First-principles data

Calculations on cadmium tin phosphide in #160 (-1.6% [11̄00] uniaxial strain) with DFT (PBEsol) yield an average volume per atom of 25.2 Å³ per atom.